MgZnSn2As4 in I-4, No. 82 by vdW-DF2 => lowest optical phonon at the zone centre (negative if imaginary) 58.89 cm⁻¹